{"formula": "VSbO5", "sg": "P-1", "case": "neutral Va_O center", "xc": "r²SCAN", "total magnetic moment change ΔM upon vacancy formation [μB]": 0.00}
{"formula": "rubidium cadmium arsenide (RbCdAs)", "sg": "P63/mmc", "case": "neutral Va_Cd center", "xc": "r2SCAN+rVV10", "total magnetic moment change ΔM upon vacancy formation [μB]": 0.00}
{"formula": "Fe3CoAl4 intermetallic", "sg": "P4/mmm", "case": "neutral Va_Fe center", "xc": "r²SCAN", "total magnetic moment change ΔM upon vacancy formation [μB]": -2.31}
{"formula": "hafnium aluminum carbide (HfAl4C4)", "sg": "P3m1", "case": "neutral Va_Al center", "xc": "r²SCAN", "total magnetic moment change ΔM upon vacancy formation [μB]": 0.00}
{"formula": "MnNiAl2", "sg": "P4/mmm", "case": "neutral Mn vacancy", "xc": "r²SCAN", "total magnetic moment change ΔM upon vacancy formation [μB]": -2.72}
{"formula": "strontium beryllium tin oxide (SrBe4SnO7)", "sg": "P63mc", "case": "neutral Va_O center", "xc": "r2SCAN+rVV10", "total magnetic moment change ΔM upon vacancy formation [μB]": 0.00}
{"formula": "manganese cobalt silicide (MnCo3Si6)", "sg": "Immm", "case": "neutral Va_Mn center", "xc": "r²SCAN", "total magnetic moment change ΔM upon vacancy formation [μB]": 0.00}
{"formula": "Cd2Sr3As2Se2", "sg": "Pnnm", "case": "neutral Va_Se center", "xc": "r2SCAN+rVV10", "total magnetic moment change ΔM upon vacancy formation [μB]": 0.00}
{"formula": "magnesium titanium oxide (MgTi3O6)", "sg": "R3", "case": "neutral Va_Ti center", "xc": "r²SCAN", "total magnetic moment change ΔM upon vacancy formation [μB]": -3.99}
{"formula": "half-Heusler NiScSb", "case": "neutral Va_Ni center", "xc": "r²SCAN", "total magnetic moment change ΔM upon vacancy formation [μB]": 0.00}
{"formula": "Sc3GeS2", "sg": "Immm", "case": "neutral Va_S center", "xc": "r²SCAN", "total magnetic moment change ΔM upon vacancy formation [μB]": 0.00}
{"formula": "zirconium molybdenum oxide (Zr34Mo2O37)", "sg": "Amm2", "case": "neutral Va_O center", "xc": "r²SCAN", "total magnetic moment change ΔM upon vacancy formation [μB]": 1.95}
{"formula": "Sc3AlN2", "sg": "P63/mmc", "case": "neutral Al vacancy", "xc": "r²SCAN", "total magnetic moment change ΔM upon vacancy formation [μB]": 0.76}
{"formula": "BaIrGa3 intermetallic", "sg": "Imma", "case": "neutral Va_Ir center", "xc": "r²SCAN", "total magnetic moment change ΔM upon vacancy formation [μB]": 0.00}
{"formula": "NdB3C3", "sg": "Pm-3n", "case": "neutral B vacancy", "xc": "r²SCAN", "remark": "4f moments left out", "total magnetic moment change ΔM upon vacancy formation [μB]": 0.00}
{"formula": "gadolinium hafnium oxide (Gd2HfO5)", "sg": "Cmcm", "case": "neutral Va_Hf center", "xc": "r²SCAN", "total magnetic moment change ΔM upon vacancy formation [μB]": 2}
{"formula": "lithium zinc titanium oxide (LiZnTi4O8)", "sg": "F-43m", "case": "neutral Va_O center", "xc": "r²SCAN", "total magnetic moment change ΔM upon vacancy formation [μB]": -1.3}
{"formula": "Ti4V2NiPd", "sg": "Pmmm", "case": "neutral Ti vacancy", "xc": "r²SCAN", "total magnetic moment change ΔM upon vacancy formation [μB]": 0.00}
{"formula": "MgScHfN3", "sg": "Imm2", "case": "neutral N vacancy", "xc": "r²SCAN", "total magnetic moment change ΔM upon vacancy formation [μB]": 0.00}
{"formula": "Ca2In2As2Te", "sg": "P63/mmc", "case": "neutral Te vacancy", "xc": "r2SCAN+rVV10", "total magnetic moment change ΔM upon vacancy formation [μB]": 0.00}
{"formula": "Ga2Al4O9", "sg": "P3c1", "case": "neutral O vacancy", "xc": "r²SCAN", "total magnetic moment change ΔM upon vacancy formation [μB]": 0.00}
{"formula": "Ta4Ni2Pt3 intermetallic", "sg": "Imm2", "case": "neutral Va_Ni center", "xc": "r²SCAN", "total magnetic moment change ΔM upon vacancy formation [μB]": 0.00}
{"formula": "BiK2TeS", "sg": "P-1", "case": "neutral Va_Bi center", "xc": "r2SCAN+rVV10", "total magnetic moment change ΔM upon vacancy formation [μB]": 1}
{"formula": "vanadium molybdenum oxide (V2MoO8)", "sg": "Cmm2", "case": "neutral Va_Mo center", "xc": "r2SCAN+rVV10", "total magnetic moment change ΔM upon vacancy formation [μB]": 0.00}